First-principles data

ordered Ba0.5Sr0.5TiO3 [Amm2] (+3% uniaxial strain along [010], other dimensions held) was studied in PET-OMAD-S (machine-learned potential), where its energy relative to the unstrained cell equals 9.186 meV/atom and its uniaxial stress, positive in tension equals 7.677 GPa.

MoB2 [P63/mmc] was studied in MACE-MPA-0 (machine-learned potential), where its shear modulus (Hill average) equals 196.1 GPa, its Young's modulus (Hill average) equals 493.1 GPa, its elastic constant C11 equals 605.3 GPa, its elastic constant C12 equals 171.6 GPa, its elastic constant C13 equals 215.4 GPa and its elastic constant C33 equals 637.7 GPa. Experiment gives MoB2 (phase not stated) a Young's modulus of 569 GPa.

HfZr3TiN5 [Cm] (+1.2% uniaxial strain along [001]) was studied in DFT (PBEsol), where its volume equals 11.3 Å³/atom.

CoTiSn [P63/mmc] was studied in RPBE, where its density of states within about 0.2 eV of the Fermi level equals 0.888 states/eV per atom.

Within DFT (PBE), ZrVN2 [P4/mmm] (on the lattice of ZrTiN2) is found to have a longitudinal speed of sound in a polycrystal of 7.804 km/s, a transverse speed of sound in a polycrystal of 4.565 km/s and an elastic Debye temperature of 677.2 K.

Sc2Nb2AuAg [P-1] (C2/m order) was studied in DFT (PBE), where its theoretical band gap equals 0.00 eV.

Within PET-MAD-S 1.6 (machine-learned potential), Li3WBr6 [Fm-3m] (remark: without LO-TO splitting) is found to have a top optical phonon of 254 cm-1.

Within rigid-ion Morse (force field), Zn2Al2O5 [P63/mmc] (at 4 GPa) is found to have a volume of 9.9 Å³/atom.